r²SCAN gives Ag5Pd5Sr2 (Pmmm, #47) a Pd 4d orbital occupancy per atom of 9.5, a normalized first moment of the occupied Pd 4d projected density of states about EF of -2.17 eV, an Ag 4d orbital occupancy per atom of 9.9 and a normalized first moment of the occupied Ag 4d projected density of states about EF of -4.74 eV.